Simulation summary

When calcite-type ScBO3 [R-3c] is calculated with r2SCAN, the conduction-band density-of-states effective mass is 3.3 m0, the N_c at 300 K is 1.5e+20 cm⁻³, the splitting between the lowest and second-lowest conduction bands is 0.31 eV, the hole effective mass m_p* is 2.7 m0, the hole density-of-states effective mass is 8.8 m0 and the effective density of states in the valence band at 300 K is 6.6e+20 cm⁻³.
We ran r2SCAN+U on Ba4Fe2WMoO12 [C2] and found that its ΔH_f is -2.62 eV/atom.
When Ti3CO2 [Fddd] is calculated with r2SCAN, the imaginary dielectric function ε_2 (interband only) at 0.5 eV is 74, the imaginary dielectric function ε_2 (interband only) at 0.75 eV is 65, the imaginary dielectric function ε_2 (interband only) at 1 eV is 41, the imaginary dielectric function ε_2 (interband only) at 1.25 eV is 32, the imaginary dielectric function ε_2 (interband only) at 1.5 eV is 26 and the imaginary dielectric function ε_2 (interband only) at 2 eV is 13.
When ScPSe₄ [P1̄] is calculated with r2SCAN+rVV10 shifted to the HSE06 gap, the calculated blueshift of the absorption onset from the bandgap is 0.20 eV, the lowest photon energy with direct absorption coefficient α_dir ≥ 10 μm⁻¹ is 2.87 eV, the direct absorption coefficient at 589 nm is 1.2 per μm and the ideal solar cell efficiency η (thickness L = 0.5 μm, direct absorption) is 20.4 %.
We ran r2SCAN on Ca2Pt4GaSn3 [P-4m2] and found that its N(E_F) including spin-orbit coupling is 0.48 per eV per atom.
When CaAu₂InAl [P4/nmm] is calculated with r2SCAN, the Au 5d orbital occupancy per atom is 9.6, the E_F-referenced center of mass of the occupied Au 5d partial DOS is -5.25 eV, the In 5s orbital occupancy per atom is 1.3, the E_F-referenced center of mass of the occupied In 5s partial DOS is -5.68 eV, the In 5p orbital occupancy per atom is 2.5 and the E_F-referenced center of mass of the occupied In 5p partial DOS is -3.12 eV.
When Zn₄InGaO₇ [P6₃/mmc] is calculated with r2SCAN, the average partial charge on zinc by Bader partitioning is 1.30 e, the average partial charge on indium by Bader partitioning is 1.95 e, the average partial charge on gallium by Bader partitioning is 1.97 e and the average partial charge on oxygen by Bader partitioning is -1.30 e.
When RaInSb [Pnma] is calculated with r2SCAN+rVV10, the E_F-referenced center of mass of the occupied Sb 5p partial DOS is -1.99 eV.